- SnMg2GeO4 [Cm]: rev-vdW-DF2 effective mass of electrons 0.51 mₑ